DFT-r2SCAN predicts that the silver-vacancy pair (Ag$_{\mathrm{Zn}}$–V$_{\mathrm{Zn}}$) in wurtzite ZnO in #186 (net spin moment: 1 μB for charge -2, 0 μB for charge -3) (remark: the pair isn't bound at some charges; one charge would lose its carrier to a band; from an extrapolated curve; such barriers missed their lab check, and real ones can be far lower) has a hole capture barrier E$_{b}$ (classical, CCD, initial charge state q = -3) of 0.67 eV.
HISS gives the indium-hydrogen pair (In$_{\mathrm{Hf}}$–H$_{\mathrm{i}}$) in baddeleyite-type HfO$_{2}$ (M$_{tot}$ = 1 μ_B at q = -1, M$_{tot}$ = 0 μ_B at q = -2, metastable state at q = -2) (remark: one charge is never the lowest (negative U); a lower electronic state was found; the pair isn't bound at some charges; such barriers missed their lab check, and real ones can be far lower) a classical barrier to electron trapping by the defect in charge state -1, from configuration-coordinate curves of 0.19 eV and a Marcus barrier for electron capture in charge state -1 of 0.19 eV.
HISS predicts that the zinc-vacancy pair (Zn$_{\mathrm{Ga}}$–V$_{\mathrm{Ga}}$) in monoclinic InGaZnO$_{4}$ in #10 (ordered cations, spin moment of 1 μB in the -1 charge state and 0 μB in the -2 charge state) (remark: one charge is never the lowest (negative U); the spin is unsure; the pair isn't bound at some charges; from an extrapolated curve; such barriers missed their lab check, and real ones can be far lower) has a hole capture barrier E$_{b}$ (classical, CCD, initial charge state q = -2) of 0.22 eV.
HISS predicts that a defect pair of silicon-site vanadium and interstitial hydrogen in 4H-SiC (at the k site of Si, total magnetic moment 0 μ_B for q = +2 and 1 μ_B for q = +1) (remark: such barriers missed their lab check, and real ones can be far lower) has a hole capture barrier E$_{b}$ (classical, CCD, initial charge state q = +1) of 0.00 eV and a non-radiative hole-capture barrier by Marcus theory, starting from charge state +1 of 0.00 eV.
DFT-r2SCAN predicts that gallium-site vanadium in monoclinic Ga$_{2}$O$_{3}$ (Ga site, CN = 4 (O), d$_{avg}$ = 1.84 Å, M = 0 μB (q = +2), 1 μB (q = +1), metastable at q = +1) (remark: the host also self-traps holes; such barriers missed their lab check, and real ones can be far lower) has a hole capture barrier E$_{b}$ (classical, CCD, initial charge state q = +1) of 0.03 eV and a non-radiative hole-capture barrier by Marcus theory, starting from charge state +1 of 0.02 eV.
HISS gives boron-site carbon in cubic BN (net spin moment: 1 μB for charge 0, 0 μB for charge -1) (remark: one charge is never the lowest (negative U); such barriers missed their lab check, and real ones can be far lower) a classical barrier to electron trapping by the defect in charge state 0, from configuration-coordinate curves of 0.04 eV.
HISS gives Al on Ga's site next to a vacancy of N in wurtzite GaN in P63mc (net spin 1 μB at charge +2 and 0 μB at charge +1) (remark: one charge is never the lowest (negative U); the pair isn't bound at some charges; such barriers missed their lab check, and real ones can be far lower) a classical barrier to electron trapping by the defect in charge state +2, from configuration-coordinate curves of 1.17 eV, a Marcus barrier for electron capture in charge state +2 of 1.12 eV, a hole capture barrier E$_{b}$ (classical, CCD, initial charge state q = +1) of 0.00 eV and a non-radiative hole-capture barrier by Marcus theory, starting from charge state +1 of 0.00 eV.
DD-r2SCAN gives Te on O's site in alpha-Al2O3 in R-3c (net spin 1 μB at charge +3 and 0 μB at charge +2, in a metastable form at charge +2) (remark: one charge is never the lowest (negative U); from an extrapolated curve; such barriers missed their lab check, and real ones can be far lower) a hole capture barrier E$_{b}$ (classical, CCD, initial charge state q = +2) of 1.73 eV.
HISS predicts that C on Si's site next to a vacancy of N in beta-Si3N4 in P63/m (on the N site with 3 Si neighbours at a mean 1.73 Å, net spin 1 μB at charge +2 and 0 μB at charge +1) (remark: one charge is never the lowest (negative U); from an extrapolated curve; such barriers missed their lab check, and real ones can be far lower) has a classical barrier to electron trapping by the defect in charge state +2, from configuration-coordinate curves of 2.41 eV.
DFT-HSE06 predicts that a titanium-site vacancy in anatase TiO$_{2}$ in #141 (M$_{tot}$ = 0 μ_B at q = -2, M$_{tot}$ = 1 μ_B at q = -3, metastable state at q = -2) (remark: one charge is never the lowest (negative U); a lower electronic state was found; one vibration describes it poorly; from an extrapolated curve; such barriers missed their lab check, and real ones can be far lower) has a classical barrier to electron trapping by the defect in charge state -2, from configuration-coordinate curves of 0.56 eV and a Marcus barrier for electron capture in charge state -2 of 0.14 eV.
DFT-r2SCAN predicts that W on Ge's site in rutile GeO2 in P42/mnm (net spin 0 μB at charge +2 and 1 μB at charge +1) (remark: such barriers missed their lab check, and real ones can be far lower) has a classical barrier to electron trapping by the defect in charge state +2, from configuration-coordinate curves of 0.27 eV, a Marcus barrier for electron capture in charge state +2 of 0.27 eV, a hole capture barrier E$_{b}$ (classical, CCD, initial charge state q = +1) of 0.00 eV and a non-radiative hole-capture barrier by Marcus theory, starting from charge state +1 of 0.00 eV.
DFT-HSE06 gives the germanium-vacancy pair (Ge$_{\mathrm{Si}}$–V$_{\mathrm{O}}$) in α-quartz SiO$_{2}$ in #154 (M$_{tot}$ = 1 μ_B at q = +1, M$_{tot}$ = 0 μ_B at q = 0, metastable state at q = +1) (remark: one charge is never the lowest (negative U); the carrier changes its orbital on the way; from an extrapolated curve; such barriers missed their lab check, and real ones can be far lower) a hole capture barrier E$_{b}$ (classical, CCD, initial charge state q = 0) of 0.04 eV.
DD-r2SCAN gives the boron-vacancy pair (B$_{\mathrm{Ga}}$–V$_{\mathrm{As}}$) in zinc-blende GaAs in #216 (M$_{tot}$ = 0 μ_B at q = +1, M$_{tot}$ = 1 μ_B at q = 0, metastable state at q = 0) (remark: such barriers missed their lab check, and real ones can be far lower) a classical barrier to electron trapping by the defect in charge state +1, from configuration-coordinate curves of 0.34 eV, a Marcus barrier for electron capture in charge state +1 of 0.08 eV and a non-radiative hole-capture barrier by Marcus theory, starting from charge state 0 of 0.91 eV.
DFT-HSE06 gives the carbon-sodium pair (C$_{\mathrm{Si}}$–Na$_{\mathrm{i}}$) in diamond cubic Si (net spin moment: 0 μB for charge +1, 1 μB for charge 0) (remark: one charge is never the lowest (negative U); the pair isn't bound at some charges; one vibration describes it poorly; such barriers missed their lab check, and real ones can be far lower) a hole capture barrier E$_{b}$ (classical, CCD, initial charge state q = 0) of 0.00 eV.
HISS predicts that the vacancy-lithium pair (V$_{\mathrm{Ge}}$–Li$_{\mathrm{i}}$) in diamond-cubic Ge (net spin moment: 1 μB for charge -2, 0 μB for charge -3) (remark: from an extrapolated curve; such barriers missed their lab check, and real ones can be far lower) has a classical barrier to electron trapping by the defect in charge state -2, from configuration-coordinate curves of 0.01 eV, a Marcus barrier for electron capture in charge state -2 of 0.01 eV, a hole capture barrier E$_{b}$ (classical, CCD, initial charge state q = -3) of 0.36 eV and a non-radiative hole-capture barrier by Marcus theory, starting from charge state -3 of 0.18 eV.
DFT-r2SCAN predicts that zirconium-site manganese in monoclinic ZrO$_{2}$ in #14 (net spin moment: 3 μB for charge 0, 4 μB for charge -1) (remark: the host also self-traps holes; such barriers missed their lab check, and real ones can be far lower) has a hole capture barrier E$_{b}$ (classical, CCD, initial charge state q = -1) of 0.12 eV and a non-radiative hole-capture barrier by Marcus theory, starting from charge state -1 of 0.08 eV.
DFT-HSE06 gives C on O's site next to interstitial H in bixbyite In2O3 in Ia-3 (net spin 1 μB at charge +2 and 0 μB at charge +1) (remark: it has rearranged away from the named sites; one charge is never the lowest (negative U); a lower electronic state was found; such barriers missed their lab check, and real ones can be far lower) a classical barrier to electron trapping by the defect in charge state +2, from configuration-coordinate curves of 0.07 eV and a Marcus barrier for electron capture in charge state +2 of 0.06 eV.
DFT-r2SCAN gives Fe on Al's site in rhombohedral LaAlO3 in R-3c (net spin 5 μB at charge 0 and 4 μB at charge -1) (remark: from an extrapolated curve; such barriers missed their lab check, and real ones can be far lower) a classical barrier to electron trapping by the defect in charge state 0, from configuration-coordinate curves of 0.04 eV.
HISS gives tin-site rhodium in rutile SnO$_{2}$ in #136 (net spin moment: 2 μB for charge +1, 1 μB for charge 0) (remark: such barriers missed their lab check, and real ones can be far lower) a classical barrier to electron trapping by the defect in charge state +1, from configuration-coordinate curves of 1.63 eV, a Marcus barrier for electron capture in charge state +1 of 1.71 eV, a hole capture barrier E$_{b}$ (classical, CCD, initial charge state q = 0) of 0.07 eV and a non-radiative hole-capture barrier by Marcus theory, starting from charge state 0 of 0.06 eV.
DD-r2SCAN predicts that the titanium-hydrogen pair (Ti$_{\mathrm{Al}}$–H$_{\mathrm{i}}$) in wurtzite AlN in #186 (M$_{tot}$ = 0 μ_B at q = +2, M$_{tot}$ = 1 μ_B at q = +1, metastable state at q = +2) (remark: one charge is never the lowest (negative U); the pair isn't bound at some charges; from an extrapolated curve; such barriers missed their lab check, and real ones can be far lower) has a classical barrier to electron trapping by the defect in charge state +2, from configuration-coordinate curves of 2.42 eV.
DFT-r2SCAN predicts that Sb on Ga's site in zinc-blende GaSb in F-43m (net spin 0 μB at charge +2 and 1 μB at charge +1) (remark: from an extrapolated curve; such barriers missed their lab check, and real ones can be far lower) has a classical barrier to electron trapping by the defect in charge state +2, from configuration-coordinate curves of 0.16 eV.
DFT-HSE06 predicts that the magnesium-hydrogen pair (Mg$_{\mathrm{Hf}}$–H$_{\mathrm{i}}$) in ordered Hf$_{0.5}$Zr$_{0.5}$O$_{2}$ in #7 (M$_{tot}$ = 1 μ_B at q = 0, M$_{tot}$ = 0 μ_B at q = -1, metastable state at q = 0) (remark: one charge is never the lowest (negative U); such barriers missed their lab check, and real ones can be far lower) has a classical barrier to electron trapping by the defect in charge state 0, from configuration-coordinate curves of 1.42 eV.
DFT-HSE06 gives an yttrium-site vacancy in bixbyite Y$_{2}$O$_{3}$ (yttrium site having 6 oxygen neighbours, mean distance 2.28 Å, excess of spin-up over spin-down worth 1 μB at charge 0 and 0 μB at charge -1) (remark: one charge is never the lowest (negative U); such barriers missed their lab check, and real ones can be far lower) a classical barrier to electron trapping by the defect in charge state 0, from configuration-coordinate curves of 0.71 eV and a Marcus barrier for electron capture in charge state 0 of 0.68 eV.
DFT-HSE06 gives lanthanum-site bismuth in hexagonal La$_{2}$O$_{3}$ in #164 (M$_{tot}$ = 0 μ_B at q = 0, M$_{tot}$ = 1 μ_B at q = -1, metastable state at q = 0) (remark: one charge is never the lowest (negative U); from an extrapolated curve; such barriers missed their lab check, and real ones can be far lower) a classical barrier to electron trapping by the defect in charge state 0, from configuration-coordinate curves of 0.02 eV and a Marcus barrier for electron capture in charge state 0 of 0.01 eV.